Computed values

crystal, space group, case, method, remark, result
zinc blende GaAs, "F-43m, #216", "Be(Ga)-V(As) complex, charge +2, atom: Ga with 3 As at 2.39 to 2.40 Å, 3.0 Å from the defect", HSE06 ΔSCF on r2SCAN geometries, "such values missed their lab check, which had only other elements; one k-point can split like atoms by about 0.3 eV", Ga 2p core-level shift relative to the perfect crystal 1.03 eV
Ga2O3 in the amorphous phase, -, "Ga atom (with a share of the trapped electrons; neighbours O at 1.88, 1.89 and 1.95 Å; nearest metal Ga at 2.41 Å; 2.83 Å from the defect) at interstitial H (charge -1; as a hydroxyl; nearest metals Ga at 2.4 Å, Ga at 2.6 Å, Ga at 2.8 Å, Ga at 2.8 Å and Ga at 2.9 Å)", HSE06 ΔSCF on r2SCAN geometries, "not checked against measurements; a learned potential made the glass; metals trap two of the electrons; without the cell's charged background, about 0.2 eV higher per unit of positive charge", Ga 2p core-level binding energy shift relative to the Ga average in the defect-free film -0.27 eV
SiO2 on (1-100) GaN, -, Ga atom (bonded to 3 N at 1.91 to 1.95 Å; 1.9 Å from the defect's centre; 3.5 Å into the GaN from the interface) at an N vacancy (charge +1; 4.4 Å into the GaN from the interface) in a stack, HSE06 ΔSCF, atoms' shifts narrowly missed their lab check; one small model of the interface, Ga 2p BE shift vs. the same atom without the defect 0.66 eV
amorphous SiO2 on amorphous InGaZnO4, -, Ga atom (bonded to 4 O at 1.81 to 1.89 Å; 1.8 Å from the defect's centre; 4.4 Å into the amorphous InGaZnO4 from the interface) at a Ga vacancy with added 3 H (charge 0; 3.0 Å into the amorphous InGaZnO4 from the interface) in a stack, PBEsol ΔSCF on HSE06 geometries, atoms' shifts narrowly missed their lab check; one small model of the interface; includes a wider rearrangement of the stack; an unsure alignment; atoms move off their sites, "Ga 2p BE shift vs. the same atom without the defect 0.37 eV; Ga 2p chemical shift due to initial-state effects, relative to the same atom in the defect-free system 0.33 eV; final-state contribution to the Ga 2p core-level shift relative to the same atom without the defect 0.04 eV"
In-Ga-O in the amorphous phase (In:Ga at. ratio 1:1), -, "Ga atom (neighbours O at 1.86, 1.92, 1.94, 2.04, 2.10 and 2.21 Å; nearest metal Ga at 2.75 Å), non-defective cell, melt-quench realization 6", HSE06 ΔSCF on r2SCAN geometries, not checked against measurements; a learned potential made the glass, Ga 2p core-level binding energy shift relative to the Ga average in the defect-free film -0.27 eV
monoclinic ZrO2, "P2_1/c, #14", "Ga(Zr)-V(O) complex, charge -3, on the O site with 3 Zr at 2.05 to 2.16 Å, atom: Ga with 2 O at 1.89 to 2.46 Å and 1 Zr at 2.75 Å, part of the defect", PBEsol ΔSCF on r2SCAN geometries, "such values missed their lab check, which had only other elements", Ga 2p binding energy minus that of gallium substituting for zirconium in charge state -1 -1.20 eV
In-Ga-O in the amorphous phase (In:Ga at. ratio 1:5), -, "Ga atom (neighbours O at 1.86, 1.86 and 1.87 Å; H at 1.53 Å; nearest metal Ga at 2.94 Å; 1.53 Å from the defect) at an O vacancy holding one H (charge -1; as H on metal; the missing O was bonded to 3 Ga; nearest metals Ga at 1.8 Å, Ga at 1.8 Å, Ga at 2.0 Å, Ga at 3.3 Å and Ga at 3.6 Å)", LAK ΔSCF on r2SCAN geometries, "not checked against measurements; a learned potential made the glass; metals trap two of the electrons, and in HSE06 such forms are almost never as stable as charge +1; without the cell's charged background, about 0.2 eV higher per unit of positive charge", Ga 2p core-level binding energy shift relative to the Ga average in the defect-free film -0.54 eV
2H-AlN, -, "Ga(Al)-S(N) complex, charge +1, atom: Ga with 3 N at 1.90 to 1.91 Å and 1 S at 2.23 Å, part of the defect", r2SCAN ΔSCF, "such values missed their lab check, which had only other elements", Ga 2p binding energy minus that of gallium substituting for aluminum in charge state 0 0.77 eV; Ga 2p initial-state CLS vs. Ga_Al (q = 0) 0.91 eV; core-hole screening contribution to the Ga 2p binding-energy shift with respect to substitutional Ga_Al with charge 0 -0.14 eV
Ga-Zn-O in the amorphous phase (Ga:Zn at. ratio 1:5), -, nearest metal to an H on metal at an O vacancy holding two H (charge 0), HSE06 ΔSCF on r2SCAN geometries, not checked against measurements; a learned potential made the glass; most sites include a lasting rearrangement of the glass, "Ga 2p BE shift vs. the defect-free film's Ga mean (average of 6 Ga sites) 0.08 eV; Ga 2p XPS binding-energy shift from the element's average in the defect-free film (lowest of 6 sites occupied by Ga) -0.12 eV; shift in Ga 2p core-electron binding energy (ΔCEBE) from the Ga average of the film without defects, maximum of 6 gallium sites 0.45 eV; 1-standard-deviation spread of the Ga 2p XPS chemical shift over the 6 sites at which that atom is gallium 0.22 eV; Zn 2p BE shift vs. the defect-free film's Zn mean (average of 10 Zn sites) 0.29 eV; Zn 2p XPS binding-energy shift from the element's average in the defect-free film (lowest of 10 sites occupied by Zn) -0.18 eV"
non-crystalline In–Ga–Zn oxide with [In]:[Ga]:[Zn] = 1:4:1, -, "Ga atom (with a share of the trapped electrons; neighbours O at 1.87, 1.93 and 2.01 Å; nearest metal In at 2.56 Å; 3.28 Å from the defect) at interstitial H (charge -1; as a hydroxyl; nearest metals In at 2.4 Å, Ga at 2.5 Å, Ga at 2.7 Å, In at 2.8 Å and In at 2.8 Å)", r2SCAN ΔSCF, "not checked against measurements; a learned potential made the glass; metals trap two of the electrons, and in HSE06 such forms are almost never as stable as charge +1; includes a lasting rearrangement of the glass; without the cell's charged background, about 0.2 eV higher per unit of positive charge", Ga 2p core-level binding energy shift relative to the Ga average in the defect-free film -0.42 eV
amorphous In-Ga-Zn oxide (In:Ga:Zn = 1:2:1), -, "Ga atom (neighbours O at 1.87, 1.88 and 1.89 Å; H at 1.55 Å; nearest metal Zn at 2.80 Å; 1.55 Å from the defect) at an O vacancy holding one H (charge +1; as H on metal; the missing O was bonded to 1 In and 2 Ga; nearest metals Ga at 1.6 Å, Ga at 2.8 Å, In at 2.8 Å, In at 2.9 Å and Zn at 3.2 Å)", HSE06 ΔSCF on r2SCAN geometries, "not checked against measurements; a learned potential made the glass; without the cell's charged background, about 0.2 eV higher per unit of positive charge", Ga 2p core-level binding energy shift relative to the Ga average in the defect-free film -0.11 eV
Ga-Zn-O in the amorphous phase (Ga:Zn at. ratio 1:2), -, "Ga atom (with a share of the trapped electrons; neighbours O at 1.90, 1.96 and 1.97 Å; nearest metal Zn at 2.38 Å; 2.71 Å from the defect) at an O vacancy holding one H (charge -1; as H on metal; the missing O was bonded to 1 Ga and 2 Zn; nearest metals Zn at 1.3 Å, Zn at 2.0 Å, Ga at 2.7 Å, Ga at 3.2 Å and Ga at 3.4 Å)", HSE06 ΔSCF on r2SCAN geometries, "not checked against measurements; a learned potential made the glass; metals trap two of the electrons, and in HSE06 such forms are almost never as stable as charge +1; without the cell's charged background, about 0.2 eV higher per unit of positive charge", Ga 2p core-level binding energy shift relative to the Ga average in the defect-free film -0.60 eV
Al0.25Ga0.75N capped with SiO2 on its polar surfaces, -, Ga atom (bonded to 3 N at 2.01 to 2.03 Å; 0.0 Å from the defect's centre; 0.5 Å into the Al0.25Ga0.75N from the interface at the metal face (0001) of Al0.25Ga0.75N) at a Ga dangling bond (backed by three N) (charge 0; spin moment 1 μB; 0.5 Å into the Al0.25Ga0.75N from the interface at the metal face (0001) of Al0.25Ga0.75N) in a stack, r2SCAN ΔSCF on HSE06 geometries, atoms' shifts narrowly missed their lab check; one small model of the interface; the mean of any spin-split line, Ga 2p binding energy minus its average over interior sites of the Al0.25Ga0.75N without the defect -0.24 eV
Ga-Zn-O in the amorphous phase (Ga:Zn at. ratio 5:1), -, "Ga atom (with a share of the trapped electrons; neighbours O at 1.92, 1.95, 2.00 and 2.01 Å; nearest metal Ga at 2.53 Å; 1.65 Å from the defect) at an O vacancy (charge 0; the missing O was bonded to 3 Ga; nearest metals Ga at 1.5 Å, Ga at 1.6 Å, Ga at 2.3 Å, Ga at 3.4 Å and Ga at 3.4 Å)", LAK ΔSCF on r2SCAN geometries, not checked against measurements; a learned potential made the glass, Ga 2p core-level binding energy shift relative to the Ga average in the defect-free film -0.57 eV
non-crystalline In–Ga–Zn oxide with [In]:[Ga]:[Zn] = 2:3:1, -, nearest metal to an H on metal at interstitial H (charge -1), r2SCAN ΔSCF, "not checked against measurements; a learned potential made the glass; without the cell's charged background, about 0.2 eV higher per unit of positive charge; most sites include a lasting rearrangement of the glass; most sites probably have a lower form", "Ga 2p BE shift vs. the defect-free film's Ga mean (average of 15 Ga sites) -0.20 eV; Ga 2p XPS binding-energy shift from the element's average in the defect-free film (lowest of 15 sites occupied by Ga) -0.85 eV; shift in Ga 2p core-electron binding energy (ΔCEBE) from the Ga average of the film without defects, maximum of 15 gallium sites 0.08 eV; average Ga 2p binding energy of the 7 sites bonded to 3 O and 1 H minus the average for Ga in the defect-free film -0.17 eV; average Ga 2p binding energy of the 6 sites bonded to 4 O and 1 H minus the average for Ga in the defect-free film -0.12 eV"
Ga-Zn-O in the amorphous phase (Ga:Zn at. ratio 1:1), -, "Ga atom (with a share of the trapped electrons; neighbours O at 1.85, 1.87 and 2.02 Å; nearest metal Ga at 2.55 Å; 1.7 Å from the defect) at an O vacancy (charge 0; the missing O was bonded to 2 Ga and 1 Zn; nearest metals Ga at 1.5 Å, Ga at 1.7 Å, Ga at 3.5 Å, Ga at 3.6 Å and Zn at 3.6 Å)", r2SCAN ΔSCF, not checked against measurements; a learned potential made the glass; includes a lasting rearrangement of the glass, Ga 2p core-level binding energy shift relative to the Ga average in the defect-free film 0.10 eV